Task: estimate the PBEsol ΔSCF on r2SCAN+rVV10 geometries result for a surface Pt atom (bonded to 9 Pt, and to O of the adsorbate; 0.1 Å above the adsorbate-free surface's top heavy atom) beside intact adsorbed MoO2Cl2 on pristine platinum (111) substrate (adsorbate coverage of 0.94 per nm²) (remark: its lab check passed, but had no case like this; partly dissociated, with a bond stretched by over 18%).
Answer: core-level Pt 4f7/2 binding energy (from the Fermi level, calibrated to one measured line) 71.18 eV and core-level Pt 4f7/2 binding-energy shift (relative to the substrate's own line) 0.12 eV